Simulation summary

formula & symmetry & case & experiment & functional & remark & surface energy γ [J/m²] \\
\hline
rutile SnO2(001) surface & - & 4.8 Å thick & - & DFT-PBEsol & - & 2.15 \\
CoAl6 & C2/m & (001) surface, 6.3 Å film & - & optB88-vdW & doubtful: it includes the strain energy of another functional's geometry & 0.87 \\
ordered Hf0.5Zr0.5O2(100) surface & P2_1, #4 & 5.0 Å thick & - & PET-OMAD-S (machine-learned potential) & - & 1.66 \\
InScO3(001) surface & C2/m, #12 & 6.6 Å thick & - & DFT-PBEsol & - & 0.75 \\
TiCuAl3(11-20) surface & P3m1, #156 & 4.2 Å thick & - & DFT-PBE & doubtful: it includes the strain energy of another functional's geometry & 1.24 \\
chalcopyrite AgInSe2(110) surface & - & 6.4 Å thick & - & DFT-PBEsol & - & 0.33 \\
PdZnAl4(11-20) surface & R-3m, #166 & 4.2 Å thick & - & PET-MAD-S 1.6 (machine-learned potential) & - & 1.30 \\
ordered Cd0.5Hg0.5S0.5Se0.5(11-20) surface & R3m, #160 & 8.5 Å thick & - & PET-OMat-S+D3(BJ) (machine-learned potential) & - & 0.38 \\
ordered AlP0.5As0.5(11-20) surface & R3m, #160 & 4.0 Å thick & - & PET-OMAD-S (machine-learned potential) & - & 0.75 \\
pyrite-type IrTe2(001) surface & - & 6.5 Å thick & - & PET-MAD-S 1.6 (machine-learned potential) & - & 0.36 \\
β-Ga2O3 & C2/m & (100) surface, 18.2 Å film & - & RPBE & doubtful: it includes the strain energy of another functional's geometry & 0.39 \\
Ni2GeSi & Pmc21 & (010) surface, 11.3 Å film & - & MACE-MPA-0 (machine-learned potential) & - & 1.86 \\
ordered Ba0.5Ca0.5F2(11-20) surface & R-3m, #166 & 8.3 Å thick & - & revPBE & - & 0.34 \\
hexagonal CdS(10-10) surface & - & 18.2 Å thick & - & SCAN & doubtful: it includes the strain energy of another functional's geometry & 0.42 \\
α-Al2O3(0001) surface & R-3c, #167 & 4.4 Å thick & Al2O3 (R-3c): mean surface energy = 1 J/m² (from equilibrium with liquid nickel, sessile drop) & MACE-MPA-0 (machine-learned potential) & - & 1.70 \\
Li3In & Fm-3m & (110) surface, 4.7 Å film & - & DFT-PBE & - & 0.56 \\
NbAlMo(11-20) surface & P3m1, #156 & 9.0 Å thick & - & revPBE & doubtful: it includes the strain energy of another functional's geometry & 2.12 \\
4H-ZnS(10-10) surface & - & 16.7 Å thick & - & SCAN & doubtful: it includes the strain energy of another functional's geometry & 0.66 \\
hcp Y(10-11) surface & - & 5.4 Å thick & - & DFT-r2SCAN & doubtful: it includes the strain energy of another functional's geometry & 1.03 \\
ordered Mg0.75Zn0.25O(110) surface & P4/mmm, #123 & 6.3 Å thick & - & CHGNet 0.3.0 (machine-learned potential) & - & 0.74 \\
Nb2RuPt & P4/mmm & (110) surface, 4.0 Å film & - & DFT-r2SCAN & - & 2.40 \\
stishovite (SiO2) & - & (100) surface, 8.5 Å thick & SiO2 (phase not stated): mean surface energy = 0.3 J/m² & PBE+D3 & doubtful: it includes the strain energy of another functional's geometry & 1.32 \\
rock-salt HfC(001) surface & - & 7.0 Å thick & HfC (phase not stated): mean surface energy = 1.825 J/m² (1773 K, multiphase equilibrium) & SevenNet-0 (machine-learned potential) & - & 1.80 \\
CrNi3(100) surface & I4/mmm, #139 & 5.2 Å thick & - & MEAM (force field) & not the ground state & 1.93 \\
V3B4(100) surface & Immm, #71 & 5.9 Å thick & - & DFT-PBEsol & - & 4.18 \\
hexagonal FeGe & P6/mmm & (10-10) surface, 14.3 Å film & - & SevenNet-0 (machine-learned potential) & - & 1.35 \\
KO3Br & R3m & (11-20) surface, 12.1 Å film & - & DFT-r2SCAN & doubtful: it includes the strain energy of another functional's geometry & 0.19 \\
CaO(110) surface & - & 3.4 Å thick & CaO (Fm-3m): mean surface energy = 1.31 J/m² (heat of solution) & PBE+D3(BJ) & doubtful: it includes the strain energy of another functional's geometry & 1.46 \\
Ni3Te2(010) surface & P2_1/m, #11 & 3.7 Å thick & - & DFT-PBE & doubtful: it includes the strain energy of another functional's geometry & 0.79 \\
WMo2(001) surface & Fmmm, #69 & 20.0 Å thick & - & DFT (LDA) & doubtful: it includes the strain energy of another functional's geometry & 3.33 \\
hexagonal La2O3 & P-3m1 & (11-20) surface, 3.9 Å film & - & DFT-PBE & doubtful: it includes the strain energy of another functional's geometry & 0.80 \\
LaSbTe(101) surface & P4/nmm, #129 & 7.9 Å thick & - & optB88-vdW & doubtful: it includes the strain energy of another functional's geometry & 0.72 \\